Simulation summary

RPBE on r2SCAN geometries run on TaSi2 (P6222, hexagonal), vacancy-assisted Ru migration, on Ta's site, paired with a vacancy of Ta (remark: the same calculation in r2SCAN missed its lab check; an upper bound) finished: Q at fixed vacancy concentration = 5.26 eV
PBEsol on r2SCAN geometries run on TiC (Fm-3m), Ru migration by the vacancy mechanism, on Ti's site, paired with a vacancy of Ti (remark: the same calculation in r2SCAN missed its lab check; an upper bound; a lower path may be missing) finished: Q at fixed vacancy concentration = 4.76 eV
RPBE on r2SCAN geometries run on TiAlN2 (I41/amd, tetragonal), N-vacancy-assisted migration of N-site Ag, an ordered alloy (remark: the same calculation in r2SCAN missed its lab check) finished: Q at fixed vacancy concentration = 2.20 eV
optB86b-vdW on r2SCAN geometries run on TiAl3 (I4/mmm), Ni migration by the vacancy mechanism, on Al's site, paired with a vacancy of Al (remark: the same calculation in r2SCAN missed its lab check) finished: Q at fixed vacancy concentration = 0.99 eV
PBEsol on r2SCAN geometries run on ZrB2 (P6/mmm, hexagonal), vacancy-assisted W migration, on Zr's site, paired with a vacancy of Zr (remark: the same calculation in r2SCAN missed its lab check; may not be converged with the cell's size) finished: Q at fixed vacancy concentration = 6.37 eV
r²SCAN run on Al3Sc (Pm-3m, cubic), vacancy-assisted Zn migration, on Al's site, paired with a vacancy of Al (remark: this method missed its lab check) finished: Q at fixed vacancy concentration = 1.11 eV
RPBE on r2SCAN geometries run on TaN (P-6m2), Ni migration by the vacancy mechanism, on N's site, paired with a vacancy of N (remark: the same calculation in r2SCAN missed its lab check; may not be converged with the cell's size) finished: Q at fixed vacancy concentration = 1.85 eV
optB86b-vdW on r2SCAN geometries run on Ta2N (P-31m), Li migration by the vacancy mechanism, on Ta's site, paired with a vacancy of Ta (remark: the same calculation in r2SCAN missed its lab check) finished: Q at fixed vacancy concentration = 3.20 eV
RPBE on r2SCAN geometries run on Ta2C (P-3m1), Ru migration by the vacancy mechanism, on Ta's site, paired with a vacancy of Ta (remark: the same calculation in r2SCAN missed its lab check; a structure wasn't relaxed in its final electronic state) finished: Q at fixed vacancy concentration = 2.42 eV
PBEsol on r2SCAN geometries run on WSi2 (I4/mmm, tetragonal), vacancy-assisted Pt migration, on Si's site, paired with a vacancy of Si (remark: the same calculation in r2SCAN missed its lab check; may not be converged with the cell's size) finished: Q at fixed vacancy concentration = 0.66 eV
r²SCAN run on TiB2 (P6/mmm), W migration by the vacancy mechanism, on Ti's site, paired with a vacancy of Ti (remark: this method missed its lab check; may not be converged with the cell's size) finished: Q at fixed vacancy concentration = 7.17 eV
r²SCAN run on MoSi2 (I4/mmm, tetragonal), vacancy-assisted Na migration, on Si's site, paired with a vacancy of Si (remark: this method missed its lab check; may not be converged with the cell's size) finished: Q at fixed vacancy concentration = 1.06 eV
PBEsol on r2SCAN geometries run on TiSi2 (Fddd, orthorhombic), vacancy-assisted Mg migration, on Si's site, paired with a vacancy of Si, axes a < b < c (remark: the same calculation in r2SCAN missed its lab check) finished: Q at fixed vacancy concentration = 0.66 eV
PBEsol on r2SCAN geometries run on HfN (Fm-3m, cubic), vacancy-assisted Na migration, on Hf's site, paired with a vacancy of Hf (remark: the same calculation in r2SCAN missed its lab check) finished: Q at fixed vacancy concentration = 4.27 eV
RPBE on r2SCAN geometries run on NiAl (Pm-3m, cubic), vacancy-assisted Au migration, on Ni's site, paired with a vacancy of Ni (remark: the same calculation in r2SCAN missed its lab check; an upper bound) finished: Q at fixed vacancy concentration = 2.31 eV
optB86b-vdW on r2SCAN geometries run on ZrN (Fm-3m, cubic), vacancy-assisted Li migration, on Zr's site, paired with a vacancy of Zr (remark: the same calculation in r2SCAN missed its lab check) finished: Q at fixed vacancy concentration = 3.42 eV
r²SCAN run on CoSi2 (Fm-3m), Na migration by the vacancy mechanism, on Si's site, paired with a vacancy of Si (remark: this method missed its lab check) finished: Q at fixed vacancy concentration = 0.73 eV
r²SCAN run on Mo2N (I41/amd, tetragonal), vacancy-assisted Ag migration, on Mo's site, paired with a vacancy of Mo (remark: this method missed its lab check; the host's order may not be its lowest; the perfect host can distort, which makes this less sure; may not be converged with the cell's size) finished: Q at fixed vacancy concentration = 3.14 eV
PBEsol on r2SCAN geometries run on RuAl (Pm-3m, cubic), vacancy-assisted Pd migration, on Ru's site, paired with a vacancy of Ru (remark: the same calculation in r2SCAN missed its lab check) finished: Q at fixed vacancy concentration = 2.33 eV
r²SCAN run on W2C (P-31m), Ag migration by the vacancy mechanism, on W's site, paired with a vacancy of W (remark: this method missed its lab check) finished: Q at fixed vacancy concentration = 2.87 eV
RPBE on r2SCAN geometries run on CuAl2 (I4/mcm), Fe migration by the vacancy mechanism, on Al's site, paired with a vacancy of Al (remark: the same calculation in r2SCAN missed its lab check; an upper bound; a lower path may be missing) finished: Q at fixed vacancy concentration = 0.67 eV
PBEsol on r2SCAN geometries run on NbC (Fm-3m, cubic), vacancy-assisted Ru migration, on C's site, paired with a vacancy of C (remark: the same calculation in r2SCAN missed its lab check; the ideal crystal is unstable in this method) finished: Q at fixed vacancy concentration = 2.37 eV
r²SCAN run on Ti2AlC (P63/mmc, hexagonal), vacancy-assisted Ag migration, on Al's site, paired with a vacancy of Al (remark: this method missed its lab check) finished: Q at fixed vacancy concentration = 0.74 eV
optB86b-vdW on r2SCAN geometries run on Ti2AlN (P63/mmc), Co migration by the vacancy mechanism, on Al's site, paired with a vacancy of Al (remark: the same calculation in r2SCAN missed its lab check) finished: Q at fixed vacancy concentration = 0.83 eV